The W–Al complex (W(Hf)–Al(Zr)) in hafnium zirconate (Pc) (polar orthorhombic phase, Hf and Zr in alternate (001) planes, charge -2, spin 3/2, about C1 symmetry, nucleus: O with 1 Hf at 2.03 Å and 2 Zr at 2.03 to 2.14 Å, 2.89 Å from the atom with the most spin) was studied in DD-PBE0 on HSE06 geometries (remark: the sign means little, as η is near 1), where its quadrupole coupling eQVzz/h of ¹⁷O equals 0.75 MHz.
Within r²SCAN on HSE06 geometries, the La–C complex (La(Al)–C(Al)) in alpha-aluminum(III) oxide (R-3c) (charge 0, spin 1/2, about C1 symmetry, nucleus: O with 3 Al at 1.79 to 1.84 Å, 2.45 Å from the atom with the most spin) is found to have a quadrupole coupling eQVzz/h of ¹⁷O of 3.58 MHz and a net spin on the atom (in its Voronoi cell) of 0.033 electrons.
Ru at the Sn position in cassiterite (tin(IV) oxide) (charge 0, spin 1, about D2h symmetry, nucleus: O with 1 Ru at 1.99 Å and 2 Sn at 2.10 Å, 1.99 Å from the atom with the most spin, mean of 2 alike) was studied in r²SCAN on HSE06 geometries, where its quadrupole coupling eQVzz/h of ¹⁷O equals 6.14 MHz and its net spin on the atom (in its Voronoi cell) equals 0.099 electrons.
Within r²SCAN on HSE06 geometries, Os on Hf's site in monoclinic HfO2 (P21/c) (charge +2, spin 1, about C1 symmetry, nucleus: O with 1 Os at 1.93 Å and 2 Hf at 2.17 to 2.19 Å, 1.93 Å from the atom with the most spin) is found to have a quadrupole coupling eQVzz/h of ¹⁷O of -5.82 MHz and a net spin on the atom (in its Voronoi cell) of 0.188 electrons.
Cl on O's site next to Nb on Zr's site in monoclinic ZrO2 (P21/c) (charge 0, spin 1, on the O site with 3 Zr at a mean 2.09 Å, about C1 symmetry, nucleus: O with 3 Zr at 2.15 to 2.24 Å and 1 Nb at 2.24 Å, 2.24 Å from the atom with the most spin) was studied in r²SCAN on HSE06 geometries, where its quadrupole coupling eQVzz/h of ¹⁷O equals -1.35 MHz and its net spin on the atom (in its Voronoi cell) equals 0.045 electrons.
C on O's site next to interstitial K in alpha-quartz SiO2 (P3221) (charge 0, spin 1/2, about C1 symmetry, nucleus: O with 2 Si at 1.61 Å, 2.74 Å from the atom with the most spin) was studied in r²SCAN on HSE06 geometries, where its quadrupole coupling eQVzz/h of ¹⁷O equals -4.97 MHz and its net spin on the atom (in its Voronoi cell) equals 0.009 electrons.
Ti at the Ge position in α-quartz germanium(IV) oxide (P3₁21) (charge +1, spin 1/2, about C1 symmetry, nucleus: O with 1 Ge at 1.76 Å and 1 Ti at 1.77 Å, 2.89 Å from the atom with the most spin) was studied in r²SCAN on HSE06 geometries (remark: a lower, rearranged state exists), where its quadrupole coupling eQVzz/h of ¹⁷O equals -3.73 MHz and its net spin on the atom (in its Voronoi cell) equals 0.084 electrons.
Hg at the Ga position in β-gallium sesquioxide (charge 0, spin 1/2, on the Ga site with 6 O at a mean 2.00 Å, about C1 symmetry, nucleus: O with 2 Ga at 1.84 to 1.95 Å and 1 Hg at 2.14 Å, 2.14 Å from the atom with the most spin) was studied in r²SCAN on HSE06 geometries, where its quadrupole coupling eQVzz/h of ¹⁷O equals 6.47 MHz and its net spin on the atom (in its Voronoi cell) equals 0.213 electrons.